- trigonal Bi₂Pt₂AuTe₄ (#164): r²SCAN+rVV10 energy of exfoliation 45.8 meV/Å², exfoliation energy per unit area without the van der Waals term 21.3 meV/Å²
- ZrMo2O8 (P-31c): r²SCAN+rVV10 energy of exfoliation 31.2 meV/Å²
- rhombohedral Mn₂₃V₂O₅₀ (#148): r²SCAN+U+rVV10 energy of exfoliation 8.3 meV/Å²
- tetragonal La₇O₈Te₂ (#139): r²SCAN+D4 energy of exfoliation 46.8 meV/Å², exfoliation energy per unit area without the van der Waals term 41.5 meV/Å²
- PdTe2 (P-3m1): r²SCAN+rVV10 energy of exfoliation 39.2 meV/Å², exfoliation energy per unit area without the van der Waals term 18.5 meV/Å²
- monoclinic Ba₅PS₃ (#10): r²SCAN+rVV10 energy of exfoliation 38.6 meV/Å², exfoliation energy per unit area without the van der Waals term 31.7 meV/Å²
- VS3 (P21/m): r²SCAN+rVV10 energy of exfoliation 22.1 meV/Å²
- Pd2SbTe2 (P63/mmc): r²SCAN+rVV10 energy of exfoliation 37.8 meV/Å², exfoliation energy per unit area without the van der Waals term 16.7 meV/Å²
- hexagonal HfPo₂ (#186): r²SCAN+D4 energy of exfoliation 14.7 meV/Å²
- TiMoN4H2 (Pm): r²SCAN+rVV10 energy of exfoliation 41.2 meV/Å²
- Ta4S9 (R3m): r²SCAN+rVV10 energy of exfoliation 14.3 meV/Å²
- monoclinic tungsten sulfide selenide (#6): vdW-DF3-opt2 energy of exfoliation 22.7 meV/Å²
- monoclinic PtBr₂F₂ (#14): rev-vdW-DF2 energy of exfoliation 21.7 meV/Å²
- monoclinic Ge₂P₂Se₆ (#14): r²SCAN+D4 energy of exfoliation 19.3 meV/Å², exfoliation energy per unit area without the van der Waals term 8.1 meV/Å²
- rhombohedral LiAlNb₂Se₄Cl₃ (#146): optB86b-vdW energy of exfoliation 12.3 meV/Å²
- monoclinic Ta₄MoS₁₀ (#8): r²SCAN+rVV10 energy of exfoliation 22.9 meV/Å², exfoliation energy per unit area without the van der Waals term 4.6 meV/Å²